Calculated properties

Task: estimate the DD-RSH-CAM result for Rb₂RuO₂Cl₄ in I4/mmm, No. 139 (in the unit cell of Cs₂RuO₂Cl₄).
Answer: calculated Eg 5.44 eV

Q: What does EAM (force field) give for Nb in Fddd (+0.75% biaxial strain in the (010) plane)?
A: The total energy per atom referenced to zero strain is 1.138 meV per atom and the mean in-plane stress (negative in compression) is 1.306 GPa.

Task: estimate the SevenNet-l3i5 (machine-learned potential) result for LaFeAl4Ge2 in R-3m.
Answer: elastic tensor component C44 31.28 GPa, VRH Poisson's ratio 0.348, longitudinal sound speed in the polycrystalline material 5.167 km s⁻¹, vt (polycrystal) 2.495 km s⁻¹ and Debye temperature from elastic constants 307.2 K

Q: What does GGA-PBEsol give for ordered Cs₂Si₀.₅Ge₀.₅S₃ in Cm, No. 8 (P = 4 GPa)?
A: The average volume per atom is 27.7 Å³ per atom.

Task: estimate the LDA result for HfZrZnN in C2/m.
Answer: DOS within ~0.4 eV of EF 0.443 states/eV per atom

Task: estimate the GGA-PBEsol result for Mg₂Y₆Ga₃Si in I4mm, No. 107 ((001) plane strained biaxially by -1.6%).
Answer: calculated Eg 0.00 eV

Q: What does HSE give for Sr₂PtPd₃ in R-3m, No. 166?
A: The lowest Γ-point phonon frequency excluding acoustic modes (imaginary reported as negative) is 68.53 cm-1.

Q: What does LDA give for NbAl₃ in P4/mmm, No. 123?
A: The average volume per atom is 16.0 Å³ per atom.

Task: estimate the PET-OMAD-S (machine-learned potential) result for TiTaNb₂ in Fm-3m, No. 225.
Answer: K0 139 GPa

Task: estimate the TPSS result for TaNiGa in F-43m, No. 216 ((001) plane strained biaxially by +2%).
Answer: total energy per atom referenced to zero strain 11.43 meV per atom and mean in-plane stress (negative in compression) 6.008 GPa

Task: estimate the AM05 result for AgHg2GaTe4 in I-42m.
Answer: ΔEf -0.21 eV atom⁻¹

Q: What does PET-OMat-S (machine-learned potential) give for V₂MoCr in F-43m, No. 216?
A: The lowest Γ-point phonon frequency excluding acoustic modes (imaginary reported as negative) is 234.9 cm-1.